Simulation summary

| Formula | Space group | System | Functional | Remark | Result |
|---|---|---|---|---|---|
| Al2AsSb | Pmm2 | - | TASK | - | hole effective mass mh* harmonically averaged over directions 0.298 m0 |
| Ru2LaGeAs | I4mm | - | DFT (PBEsol) | without LO-TO splitting | highest-frequency Γ mode without LO–TO splitting 284 cm⁻¹ |
| Zr4GeSi | I422 | biaxially strained by -4.5% in the (100) plane | DFT (r2SCAN) | - | atomic volume 18.5 Å³ per atom |
| Si2GeSn | P3m1 | biaxially strained by -2% in the (10-10) plane | PET-OMat-S (machine-learned potential) | - | E_strained − E_unstrained 8.472 meV atom⁻¹; avg. in-plane stress (+ = tension) -2.750 GPa |
| SrLaAu2P2 | P-3m1 | - | DFT (r2SCAN) | - | (ρλ)_c 123.3 10⁻¹⁶ Ω m² |
| Ga3InPSb3 | R3m | - | DFT (LDA) | - | atomic volume 26.9 Å³ per atom |
| Sn2Pb2MgSe5 | R3m | - | hybrid DFT (HSE06) | - | computed minimum direct energy gap 0.379 eV |
| CoPSe | P213 | - | PBEsol+U | - | computed band-gap energy 0.86 eV |
| K2NiF4-type Ca2SiO4 | - | (100) in-plane biaxial strain of +2%, no out-of-plane cell relaxation | BEEF-vdW | - | wavenumber of the lowest-lying optical phonon at the Brillouin zone centre (negative if imaginary) 167.7 cm⁻¹ |
| rhombohedral Al4C3 | R-3m | under +1.12% shear between [1-100] and [0001] | SevenNet-l3i5 (machine-learned potential) | - | E_strained − E_unstrained 0.462 meV atom⁻¹; shear stress τ 1.134 GPa |
| NbVZrN3 | P3m1 | - | MACE-MPA-0 (machine-learned potential) | - | bulk modulus K 247 GPa |
| La2PTe | P4/mmm | - | PET-OMat-S (machine-learned potential) | - | E_f -1.55 eV per atom |